First-principles data

With rev-vdW-DF2, we obtain for CH₃CHOH on EtCp-precovered Mo(110) (2.3 EtCp/nm²) (A = 1.75 nm²) (remark: this method missed its lab check on clean surfaces) an E_f [CH₄(g)/H₂O(g)/H₂(g) reference] of 1.32 eV. Calculations on C on N's site next to S on N's site in BN (F-43m) (in its lowest form at each charge) with r²SCAN (remark: not checked against measurements) yield a lowest eigenvalue of the elastic dipole tensor in charge state 0 (positive for lattice expansion) of 26.5 eV, a median of the three elastic dipole tensor eigenvalues for the defect with charge 0 (positive when the crystal tends to expand) of 27.0 eV and an elastic dipole tensor, max. principal value (q = 0, > 0 for expansion) of 27.3 eV. With RPBE//rev-vdW-DF2, we obtain for the reaction Ti(CH3CH(CH3)O)3* → TiO(CH3CH(CH3)O)2* + CH3CHCH3* on N/Ti-terminated TiN(100) a forward activation barrier from the adsorbed reactant of 1.11 eV. Calculations on the band of the antisymmetric deformation of GeH3 bonded to Sn (mixed with the antisymmetric deformation of GeH3 bonded to Si; 2 modes per cell) at the reacting site after the step Ge2H6(g) → GeH3* + GeH3* (at the two atoms of one dimer (bare Si and bare Sn)) on (001) face of silicon (2×1 structure, rest of the surface covered with H) (simulation cell of 2.4 nm²) with rev-vdW-DF2 (remark: the product may have lower forms) yield an intensity-weighted harmonic frequency ΣI_iω_i/ΣI_i of 848 cm⁻¹. With DD-PBE0 on HSE06 geometries, we obtain for Sb on Ga's site in zinc-blende GaP (F-43m) (charge -1, spin 1/2, about C3v symmetry, nucleus: P with 4 Ga at 2.36 to 2.37 Å, 6.65 Å from the atom with the most spin, mean of 3 alike) (remark: the isotropic part lacks core polarization) an isotropic hfcc a(³¹P) of 30.5 MHz and an axial hyperfine parameter b of phosphorus-31 (with A∥ = a + 2b) of 2.08 MHz. With r²SCAN, we obtain for a Zn atom (with a share of the trapped electrons; neighbours O at 1.98, 2.04 and 2.18 Å; nearest metal Ga at 2.61 Å; 1.67 Å from the defect) at an O vacancy (charge 0; the missing O was bonded to 1 Ga and 3 Zn; nearest metals Ga at 1.6 Å, Zn at 1.7 Å, Zn at 1.8 Å, Zn at 2.7 Å and Zn at 3.0 Å) in amorphous phase of In-Ga-Zn-O with 1:3:6 cation stoichiometry (remark: such values missed their lab check; a learned potential made the glass) a ⁶⁷Zn C_Q of 17.2 MHz and an electric-field-gradient (EFG) asymmetry η of 0.76. Calculations on the homogeneous gas reaction SiHCl₃ + GeH₂ → GeH₂ClSiHCl₂ (bond insertion) with transition-state theory with Eckart tunneling on CCSD(T)//ωB97X-D3(BJ) (remark: the same calculation in ωB97M-V missed its lab check on rates; may be far slower at low pressure; its basis overbinds saddles with such heavy atoms, so the barrier is probably too low) yield a log10 k at 100 °C (high-pressure limit, k in cm³ molecule⁻¹ s⁻¹) of -16.1, a log10 k at 200 °C (high-pressure limit, k in cm³ molecule⁻¹ s⁻¹) of -15.6, a log10 k at 300 °C (high-pressure limit, k in cm³ molecule⁻¹ s⁻¹) of -15.3 and a log10 k at 400 °C (high-pressure limit, k in cm³ molecule⁻¹ s⁻¹) of -15.0. Calculations on C on Si's site next to F on C's site in 4H-SiC (P63mc) (on the hexagonal site of Si and the quasi-cubic site of C, and after taking an electron on the hexagonal site of C and the hexagonal site of Si, net spin 1 μB at charge -2 and 0 μB at charge -3, in a metastable form at charge -3) with DD-r²SCAN (remark: one charge is never the lowest (negative U); such values missed their lab check) yield a vertical photoionization energy for electron emission from charge state -3 of 0.68 eV and a vertical emission energy for radiative hole capture at charge state -3 of 2.82 eV. Calculations on an ordered monolayer of C6H6O (R-OH → RO* + ½ H2, R = phenyl) on unmodified tungsten (110) (3.54 × 10¹⁴ molecules/cm², 1 per cell) with rev-vdW-DF2 (remark: this kind of calculation missed its lab check) yield a d_SAM (top uncoated-surface atom to top adsorbate atom, excl. H) of 4.1 Å. With r²SCAN+rVV10, we obtain for an O atom (bonded to C and Ti, and to Cu of the surface; one of 2 alike) of intact adsorbed Ti(OMe)4 on Cu(111) (clean surface) (surface coverage 1.14 nm⁻²) an interatomic distance between bonded O and C atoms of 1.42 Å, an interatomic distance between bonded O and Ti atoms of 1.86 Å, a r(O_ads–Cu_surf) of 2.11 Å and a z − z(top heavy atom of the adsorbate-free surface) of 2.2 Å. With DLPNO-CCSD(T)/CBS//B3LYP-D4 plus ωB97M-V/SMD solvation, we obtain for Si–N bond cleavage by aqueous OH⁻ in the silicon nitride cluster model SiF₃-N(SiH₃)₂ (without additional explicit water molecules, etchant 1 mol L⁻¹, associative route) (remark: this method missed its lab check; no saddle was found, so a constrained structure stands in for it; with so few waters the separated reactants lie too high, so the etchant seems too reactive) a Gibbs free energy of the first transition state (Si-O bond formation) relative to the separated reactants at 25 °C of 27.4 kJ/mol. With rev-vdW-DF2, we obtain for the band of the bend of OH bonded to Si (mixed with the Si-O stretch of OH bonded to Si; motion of the slab's own bonds; 2 modes per cell) at the reacting site before the step O-H* + MoCl5 → O-MoCl4* + HCl on low-cristobalite SiO₂(101) (single-silanol coverage: 4.9 nm⁻²) (simulation cell of 1.6 nm²) (remark: not checked against measurements) an IR band intensity per simulation cell (electric field along the surface normal) of 21 km/mol. With r²SCAN+rVV10, we obtain for the band of the Hf-Cl stretch of Cl bonded to Hf (one mode per cell) at the reacting site after the step HfCl4 → HfCl3* + Cl* on adsorbate-free monoclinic ZrO₂(1̄11) (simulation cell of 1.3 nm²) (remark: such values missed their lab check in r2SCAN+rVV10; the product may have lower forms; less sure, as it couples to atoms that were held) a harmonic normal-mode frequency of 395 cm⁻¹. With PBEsol on r²SCAN geometries, we obtain for interstitial Be (Beᵢ) diffusion in hexagonal TaN (#189) (remark: not checked against measurements) a diffusion barrier along [001] of 0.93 eV and a migration barrier in all three dimensions of 2.08 eV. Calculations on atomic Rh adsorbed on Al/Rh-terminated RhAl(110) precovered with 4.0 Al(CH3) per nm² (A = 1.01 nm²) with rev-vdW-DF2 yield a net Bader charge of the adsorbate of -2.15 e, a change in work function due to adsorption of 0.36 eV and a highest adsorbate normal-mode frequency (harmonic approximation) of 171 cm⁻¹. With HSE06, we obtain for a H–H defect pair (Hᵢ–Hᵢ) in theta-Al₂O₃ (charge -1, spin 1/2, about C1 symmetry, nucleus: O with 3 Al at 1.76 to 1.86 Å, 2.34 Å from the atom with the most spin) (remark: this charge is never the stable one) an a_iso(¹⁷O) of -31.1 MHz, an A_dip(¹⁷O) (A∥ = A_iso + 2A_dip) of -7.25 MHz, a quadrupolar coupling constant χ of oxygen-17 of 3.76 MHz, an EFG asymmetry (Vxx − Vyy)/Vzz of 0.10, a local spin population from Voronoi analysis of 0.041 electrons and a s-projected spin magnetization within the atom's PAW sphere of 0.004 electrons. Calculations on a Ga substitutional on P (GaP) in InP (charge 0, spin 1, about C3v symmetry, nucleus: Ga with 4 In at 2.54 to 2.69 Å, part of the defect and with the most spin) with PBEsol on HSE06 geometries (remark: the ground state is unsure; the isotropic part lacks core polarization) yield a Fermi contact term for ⁶⁹Ga of -21.5 MHz and an anisotropic part (A∥ − a_iso)/2 of the ⁶⁹Ga hyperfine interaction of -36.3 MHz. Calculations on the reaction AlH3(N(CH3)3)* → AlH2(N(CH3)3)* + H* on Al-terminated RuAl(100) precovered with 5.6 Cl per nm² (A = 1.07 nm²) with RPBE//rev-vdW-DF2 (remark: the search may have missed a lower arrangement of the layer) yield a forward activation barrier from the adsorbed reactant of 0.68 eV and a transition-state energy relative to that on the clean surface, both referenced to the gas phase of -0.91 eV. With HSE06, we obtain for a P–Mn defect pair (PN–MnGa) in GaN (charge 0, spin 2, about C3v symmetry, nucleus: Ga with 4 N at 1.93 to 1.98 Å, 2.86 Å from the atom with the most spin, mean of 3 alike) (remark: the isotropic part lacks core polarization) a gallium-69 hyperfine parameter along the principal axis of weakest coupling of 5.10 MHz, a middle principal value of A(⁶⁹Ga) by magnitude of 5.59 MHz and a principal value of A(⁶⁹Ga) with the greatest magnitude of 7.38 MHz. With r²SCAN+rVV10, we obtain for the etch step SOCl2(g) → Cl (on 1 Mg) + SOCl (on 2 Mg and 1 O), with the surface's Mg-O parted (SOCl2 breaking its S-Cl bond) on uncovered MgO (100) crystal face (in-plane cell area of 1.41 nm²) (remark: charges from the smooth valence density) a net atomic charge of the reacting Mg in the TS from Bader analysis of 1.68 e, a net atomic charge of the reacting O in the TS from Bader analysis of -1.33 e, a net atomic charge of the reacting S in the TS from Bader analysis of 1.68 e and a net atomic charge of the reacting Cl in the TS from Bader analysis of -0.60 e. With r²SCAN, we obtain for an O atom (bonded to 1 In and 2 Ga at 1.85 to 2.09 Å) in non-crystalline In-Ga oxide of metal composition In:Ga = 1:1 (quenched sample no. 7, free of defects) (remark: such values missed their lab check; a learned potential made the glass) a ¹⁷O quadrupole coupling constant (C_Q) of 5.69 MHz and an electric-field-gradient (EFG) asymmetry η of 0.56. With DD-PBE0 on HSE06 geometries, we obtain for a Mo substitutional on Ti (MoTi) in rutile TiO₂ (#136) (charge 0, spin 1, about C2h symmetry, nucleus: Mo with 6 O at 1.97 to 2.05 Å, part of the defect and with the most spin) (remark: transition-metal guests' couplings missed their lab check; the orbital term is left out, and may be large) an A_iso(⁹⁵Mo) of 68.8 MHz and a molybdenum-95 axial hyperfine coupling b (A∥ = a + 2b) of -14.9 MHz. Calculations on a Ga atom (bonded to 6 O at 1.91 to 2.15 Å) in non-crystalline In-Ga oxide of metal composition In:Ga = 1:2 (quenched sample no. 7, free of defects) with HSE06 on r²SCAN geometries (remark: such values missed their lab check; a learned potential made the glass) yield a ⁷¹Ga C_Q of 19.8 MHz. With transition-state theory on r²SCAN+rVV10, we obtain for the reaction Si-O + HBr → Si-Br + H-O of one molecule with one Si-O bond in borophosphosilicate glass with a 3:2:14 molar ratio of boron to phosphorus to silicon (model composition Si₂₈B₆P₄O₇₅) (for one representative 1.61 Å Si–O bond, attacked Si coordinated by 4 O, leaving O by 2 Si, Si–O–Si angle 150°) (remark: not checked against measurements; the glass is a bond-switching model; rough, as the saddle's unstable mode wasn't resolved; no tunnelling or back reaction) a log10(A/s⁻¹) at 900 °C (ZPE term included in A) of 11.3.